Calculated properties

| Formula | System | Functional | ⁶⁹Ga quadrupolar coupling constant CQ [MHz] | Spin-up minus spin-down electron count in the atom's Voronoi cell [electrons] |
|---|---|---|---|---|
| GaN | pair made of Ca replacing Ga and Cd replacing Ga, charge -1, spin 1/2, about Cs symmetry, nucleus: Ga with 4 N at 1.94 to 1.96 Å, 3.34 Å from the atom with the most spin | DD-PBE0 on HSE06 geometries | 3.99 | -0.002 |
| monoclinic Ga2O3 | pair made of C replacing O and C replacing O, charge +1, spin 1/2, on the O site with 3 Ga at a mean 1.91 Å and the O site with 3 Ga at a mean 1.91 Å, about Ci symmetry, nucleus: Ga with 5 O at 1.94 to 2.11 Å and 1 C at 2.13 Å, 2.13 Å from the atom with the most spin, mean of 2 alike | PBEsol on HSE06 geometries | -7.44 | 0.069 |